At the HSE06 level, Nb on Zr's site next to interstitial O in monoclinic ZrO2 (space group P21/c) (in its lowest form at each charge) (remark: not checked against measurements) shows a variation in defect formation energy with Fermi level at the top of the valence band, charge state -1, isotropic volume change of -1.5% of -50 meV, a variation in defect formation energy with Fermi level at the top of the valence band, charge state -1, isotropic volume change of +1.5% of 70 meV, a strain-induced shift in formation energy under -2% in-plane biaxial strain on (001), q = -1, EF = E_VBM of -105 meV, a strain-induced shift in formation energy under +2% in-plane biaxial strain on (001), q = -1, EF = E_VBM of 170 meV, a formation energy relative to the unstrained crystal at -1% strain under [100] uniaxial stress, charge -1, Fermi energy at the valence band edge of -59 meV and a formation energy relative to the unstrained crystal at +1% strain under [100] uniaxial stress, charge -1, Fermi energy at the valence band edge of 70 meV.

At the HSE06 level, the B-Y pair (BAl–YAl) in wurtzite AlN (lowest-energy configuration for each charge state) (remark: not checked against measurements) shows a change in defect formation energy at -1.5% volumetric strain under hydrostatic deformation, charge state 0 of 110 meV, a change in defect formation energy at +1.5% volumetric strain under hydrostatic deformation, charge state 0 of -112 meV, a change in defect formation energy at +2% biaxial strain in the (001) plane for charge state 0 of -534 meV, a formation enthalpy change of the defect in charge state 0 with uniaxial loading along [100] to -1% strain, preferred orientation of -13 meV and a formation enthalpy change of the defect in charge state 0 with uniaxial loading along [100] to +1% strain, preferred orientation of -143 meV.

According to HSE06, Tc on the In site (TcIn) in ZB InP (lowest-energy configuration for each charge state) (remark: a charge isn't stable at this strain) has a variation in defect formation energy with Fermi level at the top of the valence band, charge state +2, isotropic volume change of -1.5% of -50 meV, a strain-induced shift in formation energy under -2% in-plane biaxial strain on (001), q = +2, EF = E_VBM of 72 meV, a strain-induced shift in formation energy under +2% in-plane biaxial strain on (001), q = +2, EF = E_VBM of 301 meV and a formation energy relative to the unstrained crystal at -1% strain under [110] uniaxial stress, charge +2, Fermi energy at the valence band edge of 86 meV.

At the HSE06 level, the Sn-Sn pair (SnHf–SnHf) in monoclinic HfO2 (space group P2_1/c, #14) (lowest-energy configuration for each charge state) (remark: not checked against measurements) shows a change in defect formation energy at -1.5% volumetric strain under hydrostatic deformation, charge state 0 of 8 meV, a change in defect formation energy at +1.5% volumetric strain under hydrostatic deformation, charge state 0 of -16 meV, a change in defect formation energy at -2% biaxial strain in the (001) plane for charge state 0 of -173 meV, a change in defect formation energy at +2% biaxial strain in the (001) plane for charge state 0 of 100 meV, a ΔEf (q = 0) at -1% strain under uniaxial stress along [100] of -2 meV and a ΔEf (q = 0) at +1% strain under uniaxial stress along [100] of 2 meV.

At the HSE06 level, Be on Si's site next to P on Si's site in 4H-SiC (space group P63mc) (in its lowest form at each charge) (remark: not checked against measurements) shows a variation in defect formation energy with Fermi level at the top of the valence band, charge state -1, isotropic volume change of -1.5% of -84 meV, a variation in defect formation energy with Fermi level at the top of the valence band, charge state -1, isotropic volume change of +1.5% of 77 meV, a strain-induced shift in formation energy under -2% in-plane biaxial strain on (001), q = -1, EF = E_VBM of -308 meV, a strain-induced shift in formation energy under +2% in-plane biaxial strain on (001), q = -1, EF = E_VBM of 75 meV, an E_form(ε = -1%) − E_form(ε = 0), uniaxial σ ∥ [100], q = -1, EF = EV, lowest-energy orientation of -111 meV and an E_form(ε = +1%) − E_form(ε = 0), uniaxial σ ∥ [100], q = -1, EF = EV, lowest-energy orientation of -4 meV.

According to HSE06, the C-Li pair (C_{Si}–Li_{i}) in α-quartz O2Si (space group P3_221, #154) (lowest-energy configuration for each charge state) (remark: not checked against measurements) has a variation in defect formation energy with Fermi level at the top of the valence band, charge state +1, isotropic volume change of -1.5% of -98 meV, a variation in defect formation energy with Fermi level at the top of the valence band, charge state +1, isotropic volume change of +1.5% of 103 meV, a strain-induced shift in formation energy under -2% in-plane biaxial strain on (001), q = +1, EF = E_VBM of -216 meV, a strain-induced shift in formation energy under +2% in-plane biaxial strain on (001), q = +1, EF = E_VBM of 246 meV, an E_form(ε = -1%) − E_form(ε = 0), uniaxial σ ∥ [100], q = +1, EF = EV, lowest-energy orientation of -65 meV and an E_form(ε = +1%) − E_form(ε = 0), uniaxial σ ∥ [100], q = +1, EF = EV, lowest-energy orientation of 41 meV.